DFT results

Q: What does HSE06 on r²SCAN+rVV10 geometries give for a free-standing (110) slab of polar orthorhombic (Pca21) Hf0.5Zr0.5O2 with 4 cation layers (polar axis along c, alternating Hf and Zr planes, clean surfaces) (remark: not checked against measurements; it may have no barrier to the lower form; only metastable)?
A: The γ_surf (mean of both faces) is 1.51 J m⁻², the energy above the bulk monoclinic (P21/c) polymorph is 934.8 meV per cation and the magnitude of the vacuum potential step across the slab is 0.01 eV.